Calculated properties

With r2SCAN+rVV10, we obtain for AgBrCl (C2/m, no. 12) (remark: without LO-TO splitting) a highest-frequency Γ mode without LO–TO splitting of 249 cm⁻¹. With r2SCAN+D4, we obtain for ordered Se4I0.5Br0.5 (P1, no. 1) (remark: without LO-TO splitting) a highest-frequency Γ mode without LO–TO splitting of 250 cm⁻¹.